DFT results

We ran r2SCAN meta-GGA on PtRh2Mg3 (P4/mmm) and found that its spectral width of the hyperbolic regime is 0.00 eV and its ⟨ε2^inter⟩ (800–2500 nm) is 33.
When Zn3Pt4ScSr2 (P-4m2) is calculated with r2SCAN meta-GGA, the spectral width of the hyperbolic regime is 0.00 eV and the ⟨ε2^inter⟩ (800–2500 nm) is 33.